Calculated properties

Formula & Symmetry & Case & Method & Result \\
\hline
In$_{2}$Ni$_{3}$Sn & R32 & - & HSE06 & density of states within about 0.4 eV of the Fermi level 0.367 states/eV per atom; highest zone-centre vibration of the computed cell 226.6 cm⁻¹ \\
Be & P6$_{3}$/mmc & - & SCAN & density of states within about 0.4 eV of the Fermi level 0.059 states/eV per atom \\
Co$_{2}$Si & Fm-3m & - & LDA & density of states within about 0.4 eV of the Fermi level 1.496 states/eV per atom \\
ordered PtS$_{0.5}$Se$_{0.5}$Te & Cm & - & LDA & density of states within about 0.4 eV of the Fermi level 0.331 states/eV per atom \\
MgMnSi & P4/nmm & - & rev-vdW-DF2 & density of states within about 0.4 eV of the Fermi level 0.564 states/eV per atom; spin polarisation near the Fermi level -9.27 %; largest spin moment on one atom 1.736 μB \\
AsB$_{4}$N$_{2}$P & Pm & - & optPBE-vdW & density of states within about 0.4 eV of the Fermi level 0.025 states/eV per atom \\
ordered Ta$_{0.5}$Nb$_{0.5}$PtS$_{3}$Se & Cm & -3% (001) biaxial strain & rVV10 & density of states within about 0.4 eV of the Fermi level 0.395 states/eV per atom; energy relative to the unstrained cell 12.82 meV/atom; mean in-plane stress, positive in tension -3.509 GPa \\
In$_{4}$NSb$_{3}$ & Pmm2 & - & LDA & density of states within about 0.4 eV of the Fermi level 0.203 states/eV per atom \\
Ga$_{2}$Hf$_{2}$VZn$_{2}$Zr & C222 & - & HISS & density of states within about 0.4 eV of the Fermi level 0.426 states/eV per atom; energy of mixing from HfZrZnGa and HfVZnGa in the I-4m2 structure 32.66 meV/atom \\
Ga$_{2}$SbSe & C2/m & - & PBEsol & density of states within about 0.4 eV of the Fermi level 0.377 states/eV per atom \\
BaInZn & C2/m & - & PBEsol & density of states within about 0.4 eV of the Fermi level 0.665 states/eV per atom \\
CuNi$_{2}$Ta$_{4}$ & Cmmm & - & HSE06 & density of states within about 0.4 eV of the Fermi level 0.682 states/eV per atom; shear modulus (Hill average) 110.0 GPa; Young's modulus (Hill average) 281.4 GPa; highest zone-centre vibration of the computed cell 315.0 cm⁻¹; energy of mixing from Ta4Cu3 and Ta4Ni3 in the P6/mmm structure 22.07 meV/atom; Poisson's ratio (Hill average) 0.280 \\
Co$_{3}$Ni & Pm-3m & - & PBEsol+SOC & density of states within about 0.4 eV of the Fermi level 1.105 states/eV per atom; largest spin moment on one atom 1.660 μB; largest orbital moment on one atom, in size 0.075 μB \\
Co$_{2}$HfSi$_{2}$ & Fmmm & - & HISS & density of states within about 0.4 eV of the Fermi level 0.260 states/eV per atom \\
BaAl3Si & I4mm & - & r2SCAN & density of states within about 0.4 eV of the Fermi level 0.344 states/eV per atom; highest zone-centre vibration of the computed cell 326.4 cm⁻¹ \\
YZrAs & I4/mmm & - & LAK & density of states within about 0.4 eV of the Fermi level 0.804 states/eV per atom \\
ordered Ba$_{0.75}$Sr$_{0.25}$GaSi & P-6m2 & -2.25% axial strain in the [0001] direction & HSE06 & density of states within about 0.4 eV of the Fermi level 0.358 states/eV per atom; energy relative to the unstrained cell 3.240 meV/atom; uniaxial stress, positive in tension -1.763 GPa \\
TiZn2Ir & P4/mmm & - & PBEsol & density of states within about 0.4 eV of the Fermi level 0.589 states/eV per atom; highest zone-centre vibration of the computed cell 302.5 cm⁻¹ \\
Ta3Mo3Al2C4 & P3m1 & - & LDA & density of states within about 0.4 eV of the Fermi level 0.577 states/eV per atom \\
Ba$_{3}$GaO & Pm-3m & - & r2SCAN & density of states within about 0.4 eV of the Fermi level 0.776 states/eV per atom; highest zone-centre vibration of the computed cell 290.1 cm⁻¹ \\
C$_{5}$GeSi$_{5}$Sn & P3m1 & +1.6% (0001) biaxial strain & HSE06 & density of states within about 0.4 eV of the Fermi level 0.084 states/eV per atom \\
Pb$_{7}$Pd$_{5}$ & I4mm & - & PBEsol & density of states within about 0.4 eV of the Fermi level 0.461 states/eV per atom; shear modulus (Hill average) 20.02 GPa; Young's modulus (Hill average) 55.69 GPa; elastic constant C11 121.2 GPa; elastic constant C12 73.59 GPa; elastic constant C13 68.89 GPa \\
BaIr2Cu & Cm & - & r2SCAN & density of states within about 0.4 eV of the Fermi level 0.812 states/eV per atom \\
CuIr$_{4}$ & I4/m & - & LDA & density of states within about 0.4 eV of the Fermi level 0.890 states/eV per atom \\